DFT results

Within r²SCAN+rVV10, 3R-Ta2CS2 (R-3m) is found to have a wavelength of the reflectance dip of 630 nm and a reflectance at the dip minimum of 22 %.
Within r2SCAN, ZnZrTe2 (Amm2) is found to have a wavelength of the reflectance dip of 570 nm and a reflectance at the dip minimum of 39 %.
stannite SnHgCu2S4 was studied in r2SCAN, where its wavelength of the reflectance dip equals 410 nm and its reflectance at the dip minimum equals 23 %.
Within r2SCAN, Ga2AgPt2 (P4/mbm) is found to have a wavelength of the reflectance dip of 470 nm and a reflectance at the dip minimum of 47 %.
Sc4YSe5 (Immm) was studied in r2SCAN, where its wavelength of the reflectance dip equals 430 nm and its reflectance at the dip minimum equals 6 %.
EuCu2Ge2 (I4/mmm) was studied in r2SCAN, where its wavelength of the reflectance dip equals 670 nm and its reflectance at the dip minimum equals 42 %.
Within r2SCAN, BiAlGa (P21/m) is found to have a wavelength of the reflectance dip of 490 nm and a reflectance at the dip minimum of 66 %.
Ru4Y5Ca (P4/mmm) was studied in r2SCAN, where its wavelength of the reflectance dip equals 400 nm and its reflectance at the dip minimum equals 35 %.
RuOF (P41212) was studied in r2SCAN, where its wavelength of the reflectance dip equals 610 nm and its reflectance at the dip minimum equals 28 %.
CoCaGe3 (I4mm) was studied in r2SCAN, where its wavelength of the reflectance dip equals 550 nm and its reflectance at the dip minimum equals 53 %.
Within r2SCAN, Sr2PtGa3 (P63/mmc) is found to have a wavelength of the reflectance dip of 530 nm and a reflectance at the dip minimum of 46 %.
Within r2SCAN, IrNiHfSc (F-43m) is found to have a wavelength of the reflectance dip of 430 nm and a reflectance at the dip minimum of 33 %.